Crystal & Symmetry & System & Method & Surface energy [J/m2] \\
\hline
(112)-oriented LiTa$_3$Os$_4$ surface & I4$_1$/amd, #141 & - & r2SCAN & 3.3 \\
Bi$_2$Ti$_2$O$_7$ (bismuth pyrotitanate) & Cc, #9 & (110) facet & r2SCAN & 0.7 \\
(0001)-oriented Fe$_3$SnGe surface & R-3m, #166 & - & r2SCAN & 1.0 \\
NaPaO3 & P4/nmm & (102) surface & r2SCAN+rVV10 & 0.7 \\
(110)-oriented CuAl surface & P2$_1$3, #198 & - & r2SCAN & 1.2 \\
(211)-oriented ZrNi$_4$As$_2$ surface & P4$_2$/mnm, #136 & no spin & LDA & 1.8 \\
(31-1)-oriented Zn$_8$Al$_8$BiAs$_7$S$_8$ surface & Cm, #8 & - & r2SCAN & 0.6 \\
Al7Sb2Te8 & P1 & (010) surface & r2SCAN+rVV10 & 0.4 \\